First-principles data

At the MACE-MPA-0 (machine-learned potential) level, SnK<sub>2</sub>H<sub>6</sub> (No. 225) shows a ΔH<sub>f</sub> of -0.03 eV atom⁻¹.
At the Hartree-Fock level, GaZn<sub>2</sub>CuTe<sub>4</sub> (No. 121) (+0.8% (100) biaxial strain) shows a volume per atom of 32.0 Å³ per atom.
According to PBEsol, CuTi<sub>3</sub>B<sub>4</sub> (No. 47) has a bulk modulus K of 220 GPa.
According to PET-MAD-S 1.6 (machine-learned potential), SrLaS2F (P4/nmm, No. 129) has a ΔH<sub>f</sub> of -2.99 eV atom⁻¹.
According to PBEsol, Bi<sub>2</sub>Hf<sub>3</sub> (No. 166) (remark: without LO-TO splitting) has a highest Γ-point phonon frequency of 162 cm-1.
According to PBEsol, Mg<sub>2</sub>KBO<sub>3</sub>Br<sub>2</sub> (No. 155) has a ΔH<sub>f</sub> of -2.32 eV atom⁻¹.
According to HISS, B11 TiAg (P4/nmm) (+3.6% shear strain between [100] and [001]) has a calculated bandgap of 0.00 eV.
At the HSE06 level, LuTiNO2 (I212121) shows a calculated bandgap of 2.50 eV.
According to HSE06, InFrTe<sub>2</sub> (No. 194) (in the FrLuTe<sub>2</sub> lattice) has a calculated direct gap E<sub>g</sub>,dir of 1.221 eV.
At the PBEsol level, Zn3Al2S5Se (R3) (-1.5% biaxial strain in the (0001) plane, other dimensions held) (remark: without LO-TO splitting) shows a highest Γ-point phonon frequency of 437 cm-1.
At the HSE06 level, InFe<sub>2</sub>Y<sub>3</sub> (No. 123) (remark: doubtful: it relaxed to a cell whose proportions differ from the given one's by over 8%) shows an electronic density of states near the Fermi level (within about 0.2 eV) of 0.394 states/eV per atom, a spin polarisation of the electronic states near the Fermi level of 12.07 % and a maximum local spin moment of 3.446 μ_B.
At the PET-MAD-S 1.6 (machine-learned potential) level, In3GaAl3Sb7 (R3m) shows a ΔH<sub>f</sub> of -0.23 eV atom⁻¹.
At the r2SCAN level, Hf<sub>2</sub>MgC (No. 160) shows a phonon contribution to the basal-plane electrical resistivity at 300 K of 19.21 μΩ·cm, a c-axis electron-phonon resistivity at 300 K of 60.25 μΩ·cm, an electron-phonon coupling constant λ of 0.324 and an electron MFP at 300 K of 6.724 nm.
According to PBEsol, Al<sub>9</sub>TaTi<sub>2</sub> (No. 69) has an electron-phonon resistivity at 300 K of 14.2 μΩ·cm.
At the PBEsol level, Zn<sub>4</sub>CuLiLa<sub>2</sub> (No. 38) shows a bulk modulus K of 62 GPa.
At the HSE06 level, Ga2Al4P5As (P3m1) shows a calculated direct gap E<sub>g</sub>,dir of 2.587 eV.
At the TPSS level, Tl2H2I3Br (Fmm2) shows a volume per atom of 34.0 Å³ per atom.
According to vdW-DF3-opt2, WZrSe<sub>2</sub>Te<sub>2</sub> (No. 10) has a volume per atom of 24.7 Å³ per atom.
At the MN12-SX level, AgAlTe<sub>2</sub> (silver aluminum ditelluride) (No. 122) (under 2 GPa) shows a calculated bandgap of 2.30 eV. Measurements on AgAlTe2 (chalcopyrite, I-42d) at ambient pressure find a band gap of 2.35 eV.
According to HLE16, ZnMgO<sub>2</sub> (No. 115) (under 15 GPa) has a calculated bandgap of 3.85 eV. Experiment gives Mg0.5Zn0.5O (alloy) a band gap of 4.5 eV (film).
According to LDA, Ca<sub>2</sub>K<sub>2</sub>PAs (No. 99) has a calculated direct gap E<sub>g</sub>,dir of 1.558 eV.
At the r2SCAN level, InAlTe<sub>2</sub> (No. 123) shows an electronic density of states near the Fermi level (within about 0.4 eV) of 0.378 states/eV per atom, a maximum zone-centre vibrational frequency of the computational cell of 137.6 cm-1 and an energy relative to the composition-weighted average of InTe and AlTe in their Fm-3m forms of 38.89 meV/atom.
According to RS-DDH, KSrP (F-43m) has a calculated bandgap of 2.20 eV.
According to PBEsol, Zn<sub>7</sub>S<sub>6</sub>Te (No. 44) has an isotropic aggregate V<sub>S</sub> of 2.684 km s⁻¹ and an elastic-constant Debye temperature T<sub>D</sub> of 327.4 K.
According to r2SCAN, Al<sub>3</sub>InSb<sub>2</sub>P<sub>2</sub> (No. 156) has a calculated bandgap of 0.58 eV.
At the r2SCAN level, HfMnF<sub>6</sub> (No. 2) shows a ΔH<sub>f</sub> of -3.64 eV atom⁻¹.
According to PBEsol, Zn<sub>4</sub>Se<sub>2</sub>STe (No. 6) has an isotropic aggregate V<sub>S</sub> of 2.295 km s⁻¹ and an elastic-constant Debye temperature T<sub>D</sub> of 269.2 K.
At the PET-MAD-S 1.6 (machine-learned potential) level, AuAt (No. 216) shows a G<sub>H</sub> of 5.36 GPa, a Young's modulus E in the Hill approximation of 15.33 GPa, a stiffness matrix element C11 of 40.26 GPa, a stiffness matrix element C12 of 35.25 GPa, a stiffness matrix element C44 of 8.86 GPa and a ν<sub>VRH</sub> of 0.431.
According to MACE-MPA-0 (machine-learned potential), Al2TaNbO8 (Imm2) has a G<sub>H</sub> of 105.3 GPa, a Young's modulus E in the Hill approximation of 268.8 GPa, a maximum zone-centre vibrational frequency of the computational cell of 826.7 cm-1, an energy relative to the composition-weighted average of AlNbO<sub>4</sub> and AlTaO<sub>4</sub> in their I41md forms of -1.287 meV/atom, a ν<sub>VRH</sub> of 0.276 and a speed of sound (longitudinal, polycrystalline) of 7.587 km s⁻¹.
At the LDA level, TiMoS4 (R3m) shows a volume per atom of 17.0 Å³ per atom.
According to mBJ, ZnGeN<sub>2</sub> (zinc germanium dinitride) (No. 166) (under biaxial strain of +2% in the (10-10) plane, other dimensions fixed) has a calculated bandgap of 2.11 eV. As measured, unstrained ZnGeN2 (Pna21) has a band gap of 3.2 eV.
At the r2SCAN level, SnCoCe<sub>3</sub> (No. 221) shows a magnetization M of 0.63 μB per atom.